Computed values

[r2SCAN+rVV10] one Al adatom on free-standing monolayer 1T-PtSe2 with one Pt vacancy, at the energy maximum along the penetration reaction coordinate: out-of-plane position relative to the sheet center plane = 2.99 Å, Bader effective charge of Al, positive for electron loss = 1.06 e, Hirshfeld spin moment of Al = 0.03 μB, net spin moment = 1 μB, shortest Al-Se distance = 2.38 Å, sheet distortion energy (E_dist) = 0.31 eV
[r2SCAN+rVV10] 1T-HfSe2 monolayer, free-standing, with one top-side Se point vacancy and one In atom, at the energy maximum along the penetration reaction coordinate: out-of-plane position relative to the sheet center plane = -0.79 Å, Bader effective charge of In, positive for electron loss = 0.23 e, shortest In-Se distance = 2.52 Å, shortest In-Hf distance = 2.72 Å, sheet distortion energy (E_dist) = 2.96 eV
[r2SCAN+rVV10] one Pd atom on a free-standing trigonal-prismatic (1H) MoS2 monolayer missing two adjacent S atoms from its upper face, at the energy maximum along the penetration reaction coordinate: out-of-plane position relative to the sheet center plane = 0.09 Å, Bader effective charge of Pd, positive for electron loss = -0.14 e, Hirshfeld spin moment of Pd = 0.00 μB, net spin moment = 0 μB, shortest Pd-S distance = 2.23 Å, shortest Pd-Mo distance = 2.42 Å
[r2SCAN+rVV10] 1H-WS2 monolayer, free-standing, with one top-side S point vacancy and one Ga atom, at the site where it settles coming from above (remark: this method missed its lab check): out-of-plane position relative to the sheet center plane = 2.65 Å
[r2SCAN+rVV10] 1T-PtSe2 monolayer, free-standing, with one top-side Se point vacancy and one Mn atom, at the energy maximum along the penetration reaction coordinate (remark: the top is a crossing of two electronic states): out-of-plane position relative to the sheet center plane = -0.58 Å, Bader effective charge of Mn, positive for electron loss = 1.09 e, shortest Mn-Se distance = 2.43 Å, shortest Mn-Pt distance = 2.44 Å, sheet distortion energy (E_dist) = 4.26 eV
[r2SCAN+rVV10] single W adatom on suspended single-layer 1H-MoS2 containing one S vacancy in its upper face, at 2% biaxial tension, at the site where it settles coming from above (remark: this method missed its lab check): out-of-plane position relative to the sheet center plane = 1.47 Å
[r2SCAN+rVV10] 1H-MoSe2 monolayer, free-standing, with one top-side Se point vacancy and one Pt atom, at the energy maximum along the penetration reaction coordinate: out-of-plane position relative to the sheet center plane = 0.42 Å, Bader effective charge of Pt, positive for electron loss = -0.46 e, Hirshfeld spin moment of Pt = 0.03 μB, net spin moment = 0 μB, shortest Pt-Mo distance = 2.36 Å, shortest Pt-Se distance = 2.43 Å
[r2SCAN+rVV10] one Bi atom on free-standing monolayer 1H-MoTe2 with one Te vacancy in the upper face, where it lands from below (remark: this method missed its lab check): out-of-plane position relative to the sheet center plane = -4.58 Å
[r2SCAN+rVV10] one Li atom on free-standing monolayer 1T-ZrS2 with one S vacancy in the upper face, where it lands from above (remark: this method missed its lab check): out-of-plane position relative to the sheet center plane = 2.74 Å
[r2SCAN+rVV10] one Cu atom on free-standing monolayer h-BN with a Stone-Wales defect, where it lands from below (remark: this method missed its lab check; the atom heals the defect): out-of-plane position relative to the sheet center plane = -2.19 Å
[r2SCAN+rVV10] one Li atom on free-standing monolayer h-BN with a 21.8° tilt boundary of pentagons and heptagons, with N-N bonds, where it lands from below (remark: this method missed its lab check): out-of-plane position relative to the sheet center plane = -2.22 Å
[r2SCAN+rVV10] Au single atom + V_Se(top) in free-standing InSe monolayer, at the site where it settles coming from above (remark: this method missed its lab check): out-of-plane position relative to the sheet center plane = 2.46 Å
[r2SCAN+rVV10] one Cs atom on a free-standing trigonal-prismatic (1H) MoS2 monolayer missing two adjacent S atoms from its upper face, at the site where it settles coming from above (remark: this method missed its lab check): out-of-plane position relative to the sheet center plane = 3.72 Å
[r2SCAN+rVV10] 1T-PtS2 monolayer, free-standing, with one top-side S point vacancy and one Rh atom, landing site for approach from below (remark: this method missed its lab check): out-of-plane position relative to the sheet center plane = -2.40 Å
[r2SCAN+rVV10] one Mg atom on a free-standing 1H-WSe2 sheet with a WSe3 vacancy complex cut from the top side, three Se neighbours of the missing W being absent, landing site for approach from below (remark: this method missed its lab check): out-of-plane position relative to the sheet center plane = -1.17 Å
[rev-vdW-DF2] 1H-NbS2 monolayer, free-standing, with one top-side S point vacancy and one Sb atom, at the site where it settles coming from above (remark: the same calculation in r2SCAN+rVV10 missed its lab check): out-of-plane position relative to the sheet center plane = 2.36 Å